Calculated properties

[HSE06 ΔSCF on r2SCAN+rVV10 geometries] bare monoclinic-phase HfO2 (-111) substrate, O atom (bonded to C; one of 3 alike) of intact adsorbed dicobalt hexacarbonyl tert-butylacetylene, areal coverage of 0.76 per square nanometer (remark: its lab check passed, but had no case like this; at best metastable, as a reacted form is lower; less sure, as electrons probably drifted into a level that the hole pulls down): O 1s core ionization energy (relative to the vacuum level of the surface with no adsorbate, calibrated using one experimental peak) = 538.33 eV, ΔEB(O 1s) relative to the substrate line = 2.85 eV
[r²SCAN] Nb_Hf in the TiN(001)/a-HfO2/TiN(001) stack, distance to the outermost electrode plane 2.1 Å, interface 1, neighbours: 1 N, 5 O, sheet density 8.6×10¹³ cm⁻² (remark: one site in one model): defect-to-electrode electron transfer (Bader charge analysis) = -0.28, shortest interatomic distance from the Nb atom to a bonded neighbor, O = 1.940 Å, Q_Bader(Nb) = 2.16 e
[binary-encounter-Bethe (BEB) theory on G0W0 levels//ωB97X-D3(BJ)] gaseous SiHMe3, name: trimethylsilane (remark: not checked against measurements): Maxwellian-averaged ionization rate coefficient at an electron temperature of 2 eV = 2.3e-16 m³/s, Maxwellian-averaged ionization rate coefficient at an electron temperature of 3 eV = 2.3e-15 m³/s, Maxwellian-averaged ionization rate coefficient at an electron temperature of 5 eV = 1.7e-14 m³/s, Maxwellian-averaged ionization rate coefficient at an electron temperature of 10 eV = 9.4e-14 m³/s
[transition-state theory with Eckart tunneling on ωB97M-V//ωB97X-D3(BJ)] gas-phase proton-transfer reaction W(OH)Br4 + H2O → W(OH)2Br3 + HBr (remark: this method missed its lab check on rates; strong spin-orbit coupling is left out): log10 rate constant (cm3 molecule-1 s-1, 100 °C, high-P limit) = -14.5, log10 rate constant (cm3 molecule-1 s-1, 200 °C, high-P limit) = -14.3, log10 rate constant (cm3 molecule-1 s-1, 300 °C, high-P limit) = -14.2, log10 rate constant (cm3 molecule-1 s-1, 400 °C, high-P limit) = -14.1